Computed values

We ran CHGNet 0.3.0 (machine-learned potential) on monoclinic Rb2CsKAg4S4 [C2/m, #12] (biaxially strained by -1% in the (100) plane) and found that its lowest Γ-point phonon frequency excluding acoustic modes (imaginary reported as negative) is 25.99 cm⁻¹. We ran PET-OMAD-S (machine-learned potential) on hexagonal SiSn [P-6m2, #187] (biaxially strained by -1% in the (0001) plane) and found that its elastic strain energy is 2.157 meV atom⁻¹ and its average in-plane stress (tensile positive) is -1.295 GPa.